Simulation summary

* SrPbNb2O6 in P4/mmm: GGA-PBEsol K_0 192 GPa
* ReMoO₆ in P4/mbm: PET-OMat-S (machine-learned potential) K_0 161 GPa
* PdSi (palladium monosilicide) in P2₁3: GGA-PBE K_0 149 GPa
* CdZnSiO₄ in Imma: MACE-MPA-0 (machine-learned potential) K_0 123 GPa
* rock-salt YAs in Fm-3m, on the lattice of YP: SevenNet-l3i5 (machine-learned potential) K_0 107 GPa
* GaVO₄ (gallium orthovanadate) in Cmmm: MACE-MPA-0 (machine-learned potential) K_0 174 GPa
* Si₂As₂O in Cmc2₁: SevenNet-0+D3(BJ) (machine-learned potential) (remark: doubtful: it relaxed to a cell whose proportions differ from the given one's by over 8%) K_0 30 GPa
* Al5P4As in Imm2: SevenNet-l3i5 (machine-learned potential) K_0 83 GPa